Computed values

CuAlTe2 (I-42d) by derived from our DFT code (r²SCAN) and from the RPA on formation and cohesion (on r²SCAN's orbitals) → absolute difference between the RPA and DFT formation energies 0.10 eV atom⁻¹
YCoC2 (Amm2) by derived from VASP (r²SCAN) and from the RPA on formation and cohesion (on r²SCAN's orbitals) → absolute difference between the RPA and DFT formation energies 0.03 eV atom⁻¹
CaPtTl2 (Cmcm) by derived from our DFT code (r²SCAN) and from the RPA on formation and cohesion (on r²SCAN's orbitals) → absolute difference between the RPA and DFT formation energies 0.07 eV atom⁻¹
Rh(NO2)3 (R3) by derived from VASP (r²SCAN) and from the RPA on formation and cohesion (on r²SCAN's orbitals) → absolute difference between the RPA and DFT formation energies 0.15 eV atom⁻¹